Task: estimate the RPBE//r²SCAN+rVV10 result for a neutral Sn atom on Al's site in clean AlN(10-10) (1.23 nm² cell) (remark: r2SCAN+rVV10 missed its lab check; the reference's carrier lies at the surface, so it depends on that one's depth).
Answer: segregation energy from the sixth atomic layer to the top atomic layer (negative if favourable) -2.81 eV, segregation energy from the sixth atomic layer to the second atomic layer (negative if favourable) -1.03 eV, segregation energy from the sixth atomic layer to the third atomic layer (negative if favourable) -0.45 eV and segregation energy from the sixth atomic layer to the fourth atomic layer (negative if favourable) -0.37 eV

Task: estimate the G0W0@r²SCAN + r²SCAN relaxation energies result for a tantalum-for-magnesium substitution (Ta_Mg) in MgAl2O4 spinel (remark: spin-orbit coupling matters here, and is left out; less sure for a partly filled d or f shell; an unsure finite-size correction; the host's gap may be too narrow; not converged with the cell's size; not checked against measurements).
Answer: transition level above valence band (+3/+2) 4.42 eV

Task: estimate the r²SCAN+rVV10//rev-vdW-DF2 result for CH3C(CH)O adsorbed on Al/Cu-terminated η2-CuAl(001) (axes b < c < a) (remark: the same calculation in rev-vdW-DF2 missed its lab check).
Answer: formation energy (against CH4(g), H2O(g) and H2(g)) 2.07 eV

Q: What does r²SCAN+rVV10 give for GaMe3 adsorbed on fluorinated rutile GeO2(110), with 5.6 terminal F and 5.6 bridging F per nm² (non-dissociative adsorption, θ = 0.93 nm⁻²) (remark: the gap nearly closes, so it's sensitive to the cell and method)?
A: The shortest bond from adsorbate Ga to surface F is 2.22 Å and the largest change in Ga-C bond length on adsorption is 0.069 Å.

Task: estimate the DD-PBE0 on HSE06 geometries result for P on Si's site next to P on Si's site in HfSiO4 (I41/amd) (charge +1, spin 1/2, about C1 symmetry, nucleus: P with 4 O at 1.54 Å, part of the defect, 3.47 Å from the atom with the most spin) (remark: this charge is never the stable one).
Answer: net spin on the atom (in its Voronoi cell) 0.002 electrons

Q: What does transition-state theory with Eckart tunneling on ωB97M-V//ωB97X-D3(BJ) give for the gas-phase oxidative addition Ru(CH3)Cp(CO) + CH3OH → RuH(CH3O)(CH3)Cp(CO) (remark: this method missed its lab check on rates; may be far slower at low pressure)?
A: The log10 of the reaction probability per collision (100 °C, high-pressure limit) is -11.6, the log10 of the reaction probability per collision (200 °C, high-pressure limit) is -10.5, the log10 of the reaction probability per collision (300 °C, high-pressure limit) is -9.7 and the log10 of the reaction probability per collision (400 °C, high-pressure limit) is -9.1.

Task: estimate the r²SCAN result for a free-standing 0.87 nm diameter [2-1-10] nanowire of Ti (No. 194) (10 atoms/cell) (remark: this method missed its lab check on elements' work functions; magnetic here, unlike the bulk, perhaps spuriously).
Answer: work function 3.72 eV

Task: estimate the RPBE//r²SCAN+rVV10 result for the etch step O2(g) → 2 O (each on 3 Ti) (O2 breaking its O-O bond) on clean TiN(111) surface with titanium termination (surface area of 0.93 nm² per cell) (remark: not checked against measurements; its electronic state is in doubt; r2SCAN+rVV10's magnetism here may be an artefact).
Answer: reaction energy (from the separated reactants to the product) -10.17 eV

Task: estimate the harmonic transition-state theory on RPBE//rev-vdW-DF2 result for the transfer of one Cl atom from adsorbed Al(Me-amd)Cl2 to the Al/Ru-terminated RuAl(110) surface to give adsorbed Al(Me-amd)Cl (Me-amd: N,N'-dimethylacetamidinate).
Answer: log10 of the forward rate constant in s⁻¹ (200 °C) 10.6, log10 of the forward rate constant in s⁻¹ (300 °C) 10.8, log10 of the forward rate constant in s⁻¹ (400 °C) 11.0, log10 of the backward rate constant in s⁻¹ (300 °C, per site at unit coverages) 7.5 and log10 of the reaction probability per collision from the gas (300 °C) -8.0

Q: What does r²SCAN on r²SCAN+rVV10 geometries give for the reaction Zn-O + CH3OH → Zn-OCH3 + H-O of one molecule with one Zn-O bond in amorphous-phase InGaZnO4 (one site chosen for a low-lying TS, bond length 1.97 Å, attacked Zn neighbors: 4 O, leaving O neighbors: 2 Zn + 2 In, angles to the bond: 84°, 113°, 166°) (remark: the same calculation in r2SCAN+rVV10 missed its lab check on reaction energies; a learned potential made the glass; other bonds change too; the search is unsure in glasses with a metal)?
A: The reaction energy (from the free gas and the empty glass, negative if favourable) is 0.98 eV.

Q: What does B2GP-PLYP-D3(BJ)//ωB97X-D3(BJ) give for the gas-phase dissociative electron attachment e⁻ + Hf(NHMe)(NMe2)3 → Hf(NHMe)(NMe2)2⁻ + NMe2 (remark: not checked against measurements)?
A: The thermochemical threshold energy at 0 K is 3.95 eV.

Task: estimate the r²SCAN+rVV10 result for an MFM capacitor of wurtzite-structure Al0.67Sc0.33N (0001) on Pt(111) and under Au(111), with the electrodes shorted (8 cation planes thick, ordered alloy with zigzag chains of the rarer cation, fcc Pt and fcc Au strained to fit the film, abrupt single-domain model, polarized toward the top interface, at the interface that the polarization points toward) (remark: not checked against measurements).
Answer: distance from the film's outermost cations to the electrode's first plane 2.53 Å, buckling of the electrode's first plane 0.16 Å, Bader charge of the nearer half of the electrode -4.78 e/nm², mean Bader charge of the film's outermost N -2.22 e and greatest height of the film's N beyond its outermost cations -0.50 Å

Q: What does r²SCAN+rVV10 give for Mn on Al's site in GaAlSb2 (P-4m2) (an ordered alloy)?
A: The unpaired electrons (charge 0) is 4, the unpaired electrons (charge -1) is 5, the local moment on the Mn atom (charge 0, in its PAW sphere) is 4.13 μB and the local moment on the Mn atom (charge -1, in its PAW sphere) is 4.22 μB.

Q: What does PBEsol with a finer k-mesh on r²SCAN+rVV10 geometries give for a shorted capacitor of polar (Pca21) ZrO2 (001) between Ti-ended TiN(111) electrodes (8 cation planes thick, rock-salt TiN strained to fit the film, abrupt single-domain model, polarization counted from cubic fluorite, with 1/2 O added for each outermost cation at its top interface) (remark: not checked against measurements)?
A: The energy difference between the polarities (polarized up minus down) is -0.07 J/m².

Q: What does HISS give for an N vacancy near the interface of HfO2 on GaN(0001) (1.5 Å into the GaN from interface 1, the Ga face, (0001), of GaN against HfO2) (remark: one site in one model; one charge is only metastable; the defect moves or rebonds away from this site; includes a wider rearrangement of the stack; the same calculation in HSE06 missed its lab check)?
A: The transition level above valence band of GaN (+1/0) is 5.33 eV and the transition level above valence band of GaN (+1/-1) is 4.25 eV.

Task: estimate the RPBE//r²SCAN+rVV10 result for the reaction O-H* + O-Si(OH)3* → (O)2Si(OH)2* + H2O (condensation; following O-H* + SiCl4 → O-SiCl3* + HCl and then O-SiCl3* + H2O → O-SiCl2(OH)* + HCl and then O-SiCl2(OH)* + H2O → O-SiCl(OH)2* + HCl and then O-SiCl(OH)2* + H2O → O-Si(OH)3* + HCl; the grafted Si is bonded to one O of the surface) on OH-functionalized amorphous SiO2 (4.1 groups/nm²) (in-plane supercell area of 1.45 nm²) (remark: not checked against measurements; one patch of a glass that a learned potential made).
Answer: activation barrier (largest rise from a minimum to a saddle) 1.29 eV and reverse barrier (largest rise from a minimum to a saddle) 1.08 eV

Task: estimate the HSE06 on r²SCAN geometries result for a Ga atom (bonded to 4 O; 2.65 Å from the defect) at an O vacancy with one H 2.2 Å away (charge -1; as H on metal; the missing O was bonded to 2 Ga and 1 Zn; the metals nearest to the vacant site are Ga at 1.2 Å, Zn at 1.9 Å, Ga at 2.4 Å, Ga at 2.7 Å and Zn at 3.1 Å) in amorphous ternary oxide containing gallium and zinc in a mole ratio of 2 to 1 (remark: such values missed their lab check; a learned potential made the glass; metals trap two of the electrons).
Answer: quadrupole coupling C_Q of ⁷¹Ga 19.7 MHz

Task: estimate the PBEsol result for a perovskite SrZrO3 supercell of 8 formula units with 1 Zr replaced by Ga and another 1 by Ta (lowest-energy configuration located, stress-free, space-group symmetry P-1, apc ≤ bpc ≤ cpc, clamped single domain at 0 K) (remark: the same calculation in r2SCAN+rVV10 missed its lab check).
Answer: mean static permittivity 40.3, static permittivity along a 39.3, static permittivity along b 36.8 and static permittivity along c 44.8

Q: What does optB88-vdW//rev-vdW-DF2 give for the reaction H2* + Cl* → HCl* + H* on Al/Sc-terminated Al3Sc(111) precovered with 8.6 Cl per nm² (1.16 nm² cell) (remark: the same calculation in rev-vdW-DF2 missed its lab check on clean surfaces' barriers; it binds differently on the clean surface)?
A: The energy of the transition state less that on the clean surface, both relative to the gas is 0.69 eV.

Task: estimate the r²SCAN result for a Ga atom (bonded to 6 O at 1.93 to 2.34 Å) in amorphous ternary oxide containing indium and gallium in a mole ratio of 1 to 1 (pristine, quenched model 6) (remark: such values missed their lab check; a learned potential made the glass).
Answer: quadrupole coupling C_Q of ⁷¹Ga 17.6 MHz and field-gradient asymmetry η 0.57

Task: estimate the TASK result for an O vacancy near the interface of amorphous Al2O3 on monolayer MoS2 (2.8 Å into the amorphous Al2O3 from interface 2, at a site bonded to 3 Al) (remark: one site in one model; shallow levels aren't counted; a nearby site is lower; a lower state of another sort isn't counted; a lower structure may be missing).
Answer: stable charge across the gap of monolayer MoS2 2 e

Task: estimate the r²SCAN+rVV10 result for a gain peak (mostly the C-H stretch of CH3 bonded to N; the 3rd highest in wavenumber of 3 such) in the infrared difference spectrum (after less before, reacting groups only, field normal to the surface, 20 cm-1 line width) of the step SiMe3* → SiMe2* + Me* (earlier: SiMe3(NMe2) dissociates at its bond to NMe2) on Ru(0001) with no preadsorbed species (in-plane cell area of 1.0 nm²) (remark: not checked against measurements; the product may have lower forms).
Answer: infrared intensity gained (per cell, as that of one line of the same height) 3.8 km/mol

Q: What does RPBE on r²SCAN+rVV10 geometries give for a shorted capacitor of wurtzite Al0.67Sc0.33N (0001) between Au(001) electrodes (8 cation planes thick, ordered alloy with zigzag chains of the rarer cation, fcc Au strained to fit the film, abrupt single-domain model) (remark: the same calculation in r2SCAN+rVV10 missed its lab check; includes any change in the interface's bonding)?
A: The change in the electron barrier on polarization switching (pointing away from the electrode minus toward it) is 0.59 eV.

Q: What does r²SCAN on HSE06 geometries give for a defect pair of a carbon-for-aluminum substitution and a carbon-for-aluminum substitution (C_Al–C_Al) in alpha-Al2O3 (charge +3, spin 1/2, about C1 symmetry, nucleus: Al with 6 O at 1.83 to 2.00 Å, 1.89 Å from the atom with the most spin) (remark: the isotropic part lacks core polarization)?
A: The isotropic ²⁷Al hyperfine coupling a is -21.4 MHz and the axial ²⁷Al hyperfine coupling b (A∥ = a + 2b) is 0.73 MHz.

Q: What does r²SCAN ΔSCF on HSE06 geometries give for a Hf atom (bonded to 6 O at 1.97 to 2.40 Å; 3.1 Å from the defect's centre; 1.3 Å into the orthorhombic Hf0.5Zr0.5O2 from the interface) at an O vacancy with added N (charge +5; 1.4 Å into the amorphous SiO2 from the interface) in a stack of Hf0.5Zr0.5O2 (orthorhombic, (100) orientation) on SiO2 (amorphous) (remark: atoms' shifts narrowly missed their lab check; one small model of the interface; the alloy is an ordered stand-in; includes a wider rearrangement of the stack; atoms move off their sites; a final state kept from drawing electrons into an empty level; the frozen core made Hf's shifts 21% too large in test molecules)?
A: The core-level Hf 4f binding-energy shift (relative to the mean line inside the orthorhombic Hf0.5Zr0.5O2 without the defect) is 1.35 eV.

Q: What does PBEsol (partly with r²SCAN force constants) + T-matrix and Boltzmann transport give for a gold-for-zinc substitution (Au_Zn) in wurtzite ZnO (q = +1, Au relaxed off-site, no electron–phonon scattering, defect density 1e20 cm⁻³) (remark: the same calculation in r2SCAN missed its lab check on dopants that give free carriers; the defect's scattering is probably a little low; the longest shear waves are probably too slow; sensitive to a small gap between the defect's levels)?
A: The mean phonon-defect scattering rate from the force-constant change alone (0.5 THz) is 0.027 ns⁻¹ and the mean phonon-defect scattering rate from the force-constant change alone (1 THz) is 0.39 ns⁻¹.

Q: What does r²SCAN-D4/SMD//B3LYP-D4 give for HF2⁻ attack on a Zr(OH)3-OZr(OH)3 cluster representing ZrO2 with Zr–O bond rupture in aqueous medium (no further explicit waters, etchant at 1 mol/L, a path on which the metal first binds the new group) (remark: this method missed its lab check; includes the metal's uptake of water; the metal may hold too few waters; with so few waters the separated reactants lie too high, so the etchant seems too reactive; forms with a further bridge, which can be much lower, were left out)?
A: The Gibbs energy of the third intermediate relative to the separated reactants (with the bond whole and a new group other than water on the metal, 25 °C) is -99.2 kJ/mol, the Gibbs energy of the fourth transition state relative to the separated reactants (Zr-O breaks, 25 °C) is -53.9 kJ/mol and the Gibbs energy of the product complex relative to the separated reactants (25 °C) is -67.1 kJ/mol.

Task: estimate the r²SCAN+rVV10 on rev-vdW-DF2 geometries result for an ordered monolayer of the alkyne C10H18 (C-H* + R-C≡CH → C-CH=CHR*, R = octyl) on H-terminated (111) face of diamond, one H on every top C atom (remark: not checked against measurements; a small difference, which magnifies errors).
Answer: reaction energy per added molecule (on going from 3.65 to 4.56 per nm², negative if favourable) -2.0 eV and reaction energy per added molecule (on going from 4.56 to 5.21 per nm², negative if favourable) -1.8 eV

Q: What does HSE06-D3(BJ)//r²SCAN+rVV10 give for the etch step (*GeH)(*Si)2Si(OH) + H2O(g) + H2O(g) → (*Si)2Si(OH)2 + *GeH2 + H2O(g) (H2O breaking the Si-Ge dimer bond, with a second H2O as the proton's relay) on Si0.5Ge0.5(100), with OH on each dimer's Si and H on its Ge, on alternate sides of the row (at the Si that starts bonded to O at 1.66, Si at 2.35, Si at 2.36 and Ge at 2.47 Å, whose 2.47 Å bond breaks, 1.22 nm² cell) (remark: not checked against measurements; one random arrangement of the alloy)?
A: The co-adsorption energy of both molecules before reaction (negative if bound) is -1.26 eV, the reaction energy (from the separated reactants to the separated products) is -0.93 eV, the reaction energy (from the separated reactants to the adsorbed products, before desorption) is -1.26 eV and the desorption energy of the gaseous product is 0.33 eV.

Q: What does BEEF-vdW + harmonic transition-state theory on rescaled rev-vdW-DF2 geometries and vibrations give for out-diffusion of carbon at the (100) face of molybdenum (1.3 carbon atoms per square nanometer, reaching the best surface site from the best buried site no deeper than 2.15 Å) (remark: the same calculation in rev-vdW-DF2 missed its lab check)?
A: The log10 of the rate constant in s⁻¹ (200 °C) is -9.2, the log10 of the rate constant in s⁻¹ (300 °C) is -5.3 and the log10 of the rate constant in s⁻¹ (400 °C) is -2.5.

Q: What does B2GP-PLYP-D3(BJ)//ωB97X-D3(BJ) give for gaseous Fe(CO)3(PF3) (name: tricarbonyl(trifluorophosphine)iron) (remark: not checked against measurements; the double hybrid and the other functionals disagree; a ground state's spin is unsure; spin-contaminated)?
A: The vertical electron affinity is 0.70 eV.

Task: estimate the RPBE on r²SCAN geometries result for a copper-for-nickel substitution (Cu_Ni) in Ni3Si (No. 221) (remark: not checked against measurements).
Answer: solution energy (against bulk Cu and bulk Ni) 0.43 eV